HSE06 hybrid DFT gives Ga2Ca5As6 (#55) a magnetic moment of 0.00 μB per atom.
PBE0 predicts that zircon-type ZrSiO4 has a magnetic moment of 0.00 μB per atom.
r2SCAN meta-GGA gives monoclinic thorium dicarbide a magnetic moment of 0.00 μB per atom.
r2SCAN meta-GGA gives AlFe3Mn4 (#47) (remark: the magnetic order is undecided) a magnetic moment of 0.00 μB per atom.